Simulation summary

PBEsol run on anatase iridium oxide finished: bulk modulus B = 207 GPa
PBE+D3(BJ) run on Al2SeS in P21/m finished: heat of formation = -0.7 eV per atom
LDA run on RuPtNi₂Ge₄ in Pm, no. 6, -0.75% biaxial strain in the (010) plane finished: V/N = 14 Å^3/atom
MACE-MPA-0 (machine-learned potential) run on Sc₂YAlO₆ in Cm, no. 8 finished: V/N = 13 Å^3/atom